Calculated properties

r²SCAN gives Ca3 In4 Y1 in P4/mmm an elastic modulus c11 of 57.1 GPa, an elastic modulus c12 of 34.4 GPa, an elastic modulus c13 of 37.0 GPa, an elastic modulus c33 of 52.1 GPa, an elastic modulus c44 of 42.2 GPa and an elastic modulus c66 of 43.7 GPa. r²SCAN predicts that Al3 Nd1 Ni2 in P6/mmm has an elastic modulus c11 of 198 GPa, an elastic modulus c12 of 67.9 GPa, an elastic modulus c13 of 73.8 GPa, an elastic modulus c33 of 232 GPa and an elastic modulus c44 of 80.6 GPa. r2SCAN+U gives Mn1 O3 S1 in R-3 an elastic modulus c11 of 103 GPa, an elastic modulus c12 of 50.5 GPa, an elastic modulus c13 of 50.2 GPa, an elastic modulus c33 of 104 GPa, an elastic modulus c44 of 33.5 GPa and an elastic modulus c14 of -12.2 GPa. r²SCAN predicts that Ag5 Cu2 in I4/mmm has an elastic modulus c11 of 163 GPa, an elastic modulus c12 of 75.1 GPa, an elastic modulus c13 of 105 GPa, an elastic modulus c33 of 130 GPa, an elastic modulus c44 of 50.9 GPa and an elastic modulus c66 of 29.7 GPa. r²SCAN predicts that scottyite (BaCu2Si2O7) has an elastic modulus c11 of 103 GPa, an elastic modulus c12 of 58.9 GPa, an elastic modulus c13 of 78.5 GPa, an elastic modulus c22 of 214 GPa, an elastic modulus c23 of 75.1 GPa and an elastic modulus c33 of 143 GPa. r²SCAN predicts that B1 Pt2 Rh4 Zr2 in I4/mmm has an elastic modulus c11 of 385 GPa, an elastic modulus c12 of 148 GPa, an elastic modulus c13 of 182 GPa, an elastic modulus c33 of 357 GPa, an elastic modulus c44 of 93.3 GPa and an elastic modulus c66 of 81.8 GPa. r²SCAN gives Fe2 Pt3 Rh3 in Pmmm an elastic modulus c11 of 365 GPa, an elastic modulus c12 of 183 GPa, an elastic modulus c13 of 203 GPa, an elastic modulus c22 of 363 GPa, an elastic modulus c23 of 192 GPa and an elastic modulus c33 of 359 GPa. r²SCAN gives Co5 Si1 in C2/m an elastic modulus c46 of 2.4 GPa. r2SCAN+U predicts that Cr1 Mn1 O4 in Cmcm has an elastic modulus c44 of 41.3 GPa, an elastic modulus c55 of 44.5 GPa and an elastic modulus c66 of 34.8 GPa. r²SCAN gives Pt3CuSn in C2/c an elastic modulus c46 of -10.1 GPa. r2SCAN+U predicts that As2 Mn1 O8 Zn2 in P-1 has an elastic modulus c45 of -9.9 GPa, an elastic modulus c46 of 4.3 GPa and an elastic modulus c56 of 1.3 GPa. r²SCAN predicts that alpha-CaF2 has an elastic modulus c11 of 172 GPa, an elastic modulus c12 of 48.6 GPa and an elastic modulus c44 of 35.4 GPa. In experiments on it, the C11 is 165 GPa (single crystal, 220 K), the C12 is 44.8 GPa (fluorite, single crystal, 298 K) and the C44 is 33.9 GPa (293 K). r²SCAN predicts that Ca1 Mg1 Zn11 in C2/m has an elastic modulus c46 of -0.6 GPa. r²SCAN predicts that Ba2 N1 O3 Ta1 in Cmcm has an elastic modulus c11 of 187 GPa, an elastic modulus c12 of 71.1 GPa, an elastic modulus c13 of 67.2 GPa, an elastic modulus c22 of 226 GPa, an elastic modulus c23 of 62.5 GPa and an elastic modulus c33 of 246 GPa. r²SCAN predicts that Bi2 In1 Mg9 in P4/mmm has an elastic modulus c11 of 70.2 GPa, an elastic modulus c12 of 30.4 GPa, an elastic modulus c13 of 29.9 GPa, an elastic modulus c33 of 72.5 GPa, an elastic modulus c44 of 19.4 GPa and an elastic modulus c66 of 23.7 GPa. r2SCAN+U gives Ni1 O7 P2 Zn1 in P-1 an elastic modulus c11 of 245 GPa, an elastic modulus c12 of 84.1 GPa, an elastic modulus c13 of 33.7 GPa, an elastic modulus c22 of 229 GPa, an elastic modulus c23 of 45.5 GPa and an elastic modulus c33 of 109 GPa.